Computed values

## 6-layer stack of BN in Ab Ca Ab Ca Ab Bc stacking, stacking written from the bottom layer up, anion sites capitalized
rev-vdW-DF2 results
remark: not checked against measurements
valence band maximum with respect to the top-surface vacuum level: -5.805 eV
conduction band minimum relative to the top vacuum level: -1.580 eV

## CdI2-type PbBr2 bilayer with antiparallel AbC AcB stacking, stacking written from the bottom layer up, anion sites capitalized
r2SCAN+rVV10 results
remark: not checked against measurements
valence band maximum at the K point with respect to the top-surface vacuum level: -7.253 eV
VBM weight on layer 1 from the bottom: 3 %
VBM weight on layer 2 from the bottom: 97 %
E_CBM(Γ) − E_vac (top side): -4.136 eV
layer-projected weight of the conduction band minimum (CBM) on layer 1 from the bottom: 66 %
layer-projected weight of the conduction band minimum (CBM) on layer 2 from the bottom: 34 %

## 2D TaOClI of NbOI2 type with alternating Cl–I bridge order and metal pairing across Cl, structural relaxation initialized in a polar state
DFT-LDA results
remark: not checked against measurements; it has no polar well
valence band maximum with respect to the top-surface vacuum level: -5.660 eV
conduction band minimum relative to the top vacuum level: -4.876 eV

## an α-In2Se3-type monolayer of GaInTe3 (Te-Ga-Te-In-Te from the bottom), the polar form is the one with its fourfold metal below, in the reversed form with its fourfold metal above, on the polar form's lattice
DFT-LDA results
remark: not checked against measurements; the reversed form is unstable
valence band maximum with respect to the top-surface vacuum level: -4.739 eV
conduction band minimum relative to the top vacuum level: -4.538 eV

## an antiparallel bilayer of CdCl2 on SnSe2 in AbC AcB stacking, sites lettered from the bottom, anions in capitals, strained to a common lattice
optB86b-vdW results
remark: not checked against measurements
valence band maximum with respect to the top-surface vacuum level: -6.029 eV
conduction band minimum relative to the top vacuum level: -5.302 eV

## bilayer of GaSe-type GaInS2 (S-In-Ga-S from the bottom) on GaSe-type GaInS2 (S-Ga-In-S from the bottom) in AbbA BccB stacking, stacking written from the bottom layer up, anion sites capitalized
optB86b-vdW results
remark: not checked against measurements
valence band maximum with respect to the top-surface vacuum level: -6.054 eV
conduction band minimum relative to the top vacuum level: -4.564 eV

## CdI2-type ZnBr2 layer stacked antiparallel on ZrS2 in the AbC BaC configuration, atomic planes listed from the bottom, A/B/C for anions, layers strained to share one in-plane unit cell
rev-vdW-DF2 with spin-orbit coupling results
remark: not checked against measurements
Γ-point valence band edge referenced to the upper vacuum level: -6.538 eV
VBM weight on layer 1 from the bottom: 99 %
VBM weight on layer 2 from the bottom: 1 %
energy of the conduction band bottom at M with the top-side vacuum level set to zero: -5.382 eV
layer-projected weight of the conduction band minimum (CBM) on layer 1 from the bottom: 99 %
layer-projected weight of the conduction band minimum (CBM) on layer 2 from the bottom: 1 %

## antiparallel CdCl2/HfSe2 heterobilayer with AbC BaC stacking (CdCl2 on top), atomic planes listed from the bottom, A/B/C for anions, layers strained to share one in-plane unit cell
rev-vdW-DF2 results
remark: not checked against measurements
valence band maximum with respect to the top-surface vacuum level: -5.717 eV
conduction band minimum relative to the top vacuum level: -5.120 eV